Simulation summary

We ran HSE06 on r²SCAN geometries on an O atom (of a hydroxyl; neighbours Ga at 1.94 Å (which has 4 O), Zn at 2.06 Å (4 O); H at 0.972 Å; 0.97 Å from the defect) at interstitial H (charge +1; as a hydroxyl; nearest metals Ga at 2.4 Å, Zn at 2.7 Å, Zn at 2.8 Å, Zn at 2.9 Å and Ga at 3.0 Å) in a-In–Ga–Zn–O with cation ratio In:Ga:Zn = 3:1:1 (remark: such values missed their lab check; a learned potential made the glass; the sign means little, as η is near 1) and found that its quadrupole coupling C_Q of ¹⁷O is -6.21 MHz and its field-gradient asymmetry η is 0.90.

We ran HSE06 on r²SCAN geometries on a Zn atom (bonded to 4 O; 3.95 Å from the defect) at an O vacancy (charge +2; the missing O was bonded to 1 In and 3 Zn; nearest metals In at 2.0 Å, Zn at 2.4 Å, Zn at 2.4 Å, Zn at 2.5 Å and Zn at 3.1 Å) in a-In–Ga–Zn–O with cation ratio In:Ga:Zn = 1:1:4 (remark: such values missed their lab check; a learned potential made the glass) and found that its quadrupole coupling C_Q of ⁶⁷Zn is -25.6 MHz.

When an O atom (bonded to 3 In at 2.02 to 2.14 Å) in amorphous indium gallium oxide with an atomic In:Ga ratio of 2:1 (undefected host, quenched structure no. 1) is calculated with r²SCAN with semicore states (remark: such values missed their lab check; a learned potential made the glass), the quadrupole coupling C_Q of ¹⁷O is 3.33 MHz.

We ran DFT-r2SCAN on Si2W [#139] (C11b lattice, shear plane (110), shear direction [1-11], 8 GPa isotropic pressure maintained, all other σij relaxed, σ and ε taken from the pressurized state) and found that its shortest W-Si distance (among the unstrained crystal's neighbours, at the highest stress) is 2.51 Å, its longest W-Si distance (among the unstrained crystal's neighbours, at the highest stress) is 2.91 Å, its shortest Si-Si distance (among the unstrained crystal's neighbours, at the highest stress) is 2.5 Å and its longest Si-Si distance (among the unstrained crystal's neighbours, at the highest stress) is 2.93 Å.

When CH3CH2I/Pt(111) is calculated with rev-vdW-DF2, the zero-point energy change on adsorption is -0.01 eV, the net Bader charge on the adsorbate is 0.42 e, the work function change on adsorption (one adsorbate per 1.29 nm²) is -1.08 eV and the highest harmonic wavenumber of the adsorbate is 3041 cm-1.

When an isolated Pt adatom on W(110) (non-reacted adsorption configuration) is calculated with r²SCAN+rVV10 (remark: this method missed its lab check), the binding energy against the free atom (positive if bound) is 6.88 eV.

When an O atom (bonded to 2 In, 1 Ga and 1 Zn at 2.01 to 2.37 Å) in a-In–Ga–Zn–O with cation ratio In:Ga:Zn = 1:1:2 (undefected host, quenched structure no. 3) is calculated with HSE06 on r²SCAN geometries (remark: such values missed their lab check; a learned potential made the glass), the quadrupole coupling C_Q of ¹⁷O is 4.02 MHz.

When gas-phase dissociative attachment (e + SiCl3(O2CH) → O2CH + SiCl3⁻) is calculated with ωB97M-V//ωB97X-D3(BJ) (remark: not checked against measurements), the thermochemical threshold energy at 0 K is 2.09 eV.